Crystal; Space group; Case; experiment; Theory; Result
Hf1 Se1; #194; neutral hafnium vacancy, selenium-rich, 36 atoms/cell; -; r2SCAN; formation enthalpy -1.86 eV
Ag2 Ru1 Sc3; #123; -; -; WC; D(E) averaged from about 0.4 eV below to about 0.4 eV above E_F 0.733 states/eV per atom
Cu5 Pd5 Y2; #47; zirconium dopant on an yttrium site (18-fold site), sublattice concentration 1/4; -; r2SCAN; "length of lattice vector a 4.328 angstrom; b lattice parameter 4.962 angstrom; lattice parameter c 8.851 angstrom; average of the 18 shortest interatomic distances from the doping site 3.194 angstrom; relative change in volume per atom -1.268 %"
Ca2 Sr2 Zn3 (0001); #166; film thickness 8.8 Å; -; optPBE-vdW; D(E) averaged from about 0.2 eV below to about 0.2 eV above E_F 0.859 states/eV per atom
NiMoO4; Cmcm; -; -; r2SCAN; volume per atom 12.5 Å³ per atom
Al1 Au2 Mg1 Zn1; #156; -; -; HSE06; D(E) averaged from about 0.2 eV below to about 0.2 eV above E_F 0.212 states/eV per atom
N2 Y1 Zr1; #123; -; -; HSEsol; D(E) averaged from about 0.4 eV below to about 0.4 eV above E_F 0.203 states/eV per atom
Ga1 Nb1 Zr1; #139; aluminum dopant on a gallium site, sublattice concentration 1/10; -; HSE06; ΔE_sub 0.47 eV
PtCuAl6; Pmmm; Si substituting for Al (site 1 of 3), 1 in 24; -; r2SCAN+D3(BJ)+SOC; D(E) averaged from about 0.4 eV below to about 0.4 eV above E_F 0.316 states/eV per atom
TaWMoP3; R3; V substituting for Ta, 1 in 4; -; r2SCAN+SOC; D(E) averaged from about 0.4 eV below to about 0.4 eV above E_F 0.445 states/eV per atom
Ag2 Au1 F6 Ga1; #12; neutral fluorine vacancy (2-fold site), supercell size: 30 atoms; -; SOGGA; "computed widest band gap in the vicinity of the Fermi level 0.661 eV; computed energy separation between the highest filled and lowest empty states 0.000 eV"
Ga1 Sb1 (100); #119; film thickness 13.6 Å; Ga1 Sb1 (F-43m): work function 4 eV (single crystal, (100) face, p-type); HSE06; vacuum work function 4.32 eV
Ti2CuH2; I4/mmm; (100) surface, 6.2 Å film; -; optB88-vdW; D(E) averaged from about 0.2 eV below to about 0.2 eV above E_F 0.648 states/eV per atom
Na2 S3 U1 (010); #12; film thickness 11.9 Å; -; HSE06; magnetic moment per atom 0.33 μ_B/atom
rutile MgF2; P42/mnm; O substituting for F, 12.5% O; -; PBEsol; "net spin magnetization integrated over the cell 1 Bohr magnetons; maximum local spin moment 0.782 Bohr magnetons"
Ni2 Y1 Zn1; #51; palladium dopant on a nickel site (11-fold site), doped with 25% palladium; -; HISS; D(E) averaged from about 0.4 eV below to about 0.4 eV above E_F 0.458 states/eV per atom